{"formula": "bulk solid LaF₃", "sg": "P-3c1", "case": "etch reaction LaF3(s) + Hacac(g) → LaF2(acac)(g) + HF(g)", "xc": "HSE06-D3(BJ)//r2SCAN+rVV10", "remark": "only r2SCAN+rVV10 has a lab check's verdict", "overall reaction energy per atom removed [eV]": 3.92}
{"formula": "the reaction Ru(EtCp)(dmpd)* → Ru(cyclo[C(CHCH3)CHCHCHCH])(dmpd)* + H* on Ru(0001) precovered with 10.1 H per nm²", "case": "1.59 nm² cell, dmpd: 2,4-dimethylpentadienyl", "xc": "harmonic transition-state theory on rev-vdW-DF2", "remark": "this method missed its lab check on clean surfaces' barriers; the search may have missed a lower arrangement of the layer; any barrier to entering the layer is left out; may be too fast, as any rise to the separated fragments isn't counted", "log10 of the reaction probability per collision from the gas (300 °C, if the layer doesn't block it)": 0.0}
{"formula": "zinc-blende GeSi", "sg": "F-43m", "case": "I on Ge's site", "xc": "r2SCAN with HSE06 band edges", "transition level above valence band (+2/+1) [eV]": 0.33, "transition level below conduction band (+2/+1) [eV]": 0.76}
{"formula": "bare (0001) β-Si₃N₄", "case": "O atom (in OH; bonded to H, and to Si of the surface; donating an H bond to N) of reacted H2O (split into OH (on Si) and H (on N)), surface concentration Γ = 0.67 nm⁻²", "xc": "r2SCAN+rVV10", "remark": "the surface is metastable, as it has a lower form; other products may be lower", "bond length O-H [Å]": 0.98, "bond length O-Si (to the surface) [Å]": 1.60, "hydrogen-bond length from H to its acceptor (donated to N) [Å]": 1.89, "height above the adsorbate-free surface's top heavy atom [Å]": 1.1}
{"formula": "clean NiSi(010) (Pnma setting, b the shortest axis)", "case": "C atom (bonded to 3 H and Al) of intact adsorbed AlMe2Cl, surface concentration Γ = 0.89 nm⁻²", "xc": "r2SCAN on r2SCAN+rVV10 geometries", "remark": "the thin slab distorts; the surface is metastable, as it has a lower form; at best metastable, as a reacted form is lower", "Bader charge of C (ground state) [e]": -0.74, "Bader charge of C (with the core hole, counting its charge) [e]": -1.38, "adsorbate's gain of Bader electrons with the core hole (which overstates the charge transfer)": 0.46}
{"formula": "W(110) with adsorbed AlHBr", "xc": "rev-vdW-DF2", "remark": "some starts fell apart, so it may be short-lived", "net Bader charge on the adsorbate [e]": 0.13, "work function change on adsorption (one adsorbate per 1.14 nm²) [eV]": 0.34, "highest harmonic wavenumber of the adsorbate [cm-1]": 1565}
{"formula": "amorphous In-Ga-Zn oxide (In:Ga:Zn = 2:2:1)", "case": "Ga atom (bonded to 5 O at 1.86 to 2.28 Å), defect-free, quenched sample 4", "xc": "HSE06 on r2SCAN geometries", "remark": "such values missed their lab check; a learned potential made the glass", "quadrupole coupling C_Q of ⁷¹Ga [MHz]": 14.8}
{"formula": "amorphous In-Zn oxide (In:Zn = 1:1)", "case": "O atom (bonded to 4 In; 3.31 Å from the defect) at interstitial H (charge -1; as a hydroxyl; nearest metals Zn at 2.5 Å, Zn at 2.6 Å, Zn at 2.7 Å, In at 2.8 Å and Zn at 3.0 Å)", "xc": "r²SCAN", "remark": "such values missed their lab check; a learned potential made the glass; it may ionize in a larger cell; metals trap two of the electrons, and in HSE06 such forms are almost never as stable as charge +1; includes a lasting rearrangement of the glass", "quadrupole coupling C_Q of ¹⁷O [MHz]": 2.25, "field-gradient asymmetry η": 0.44}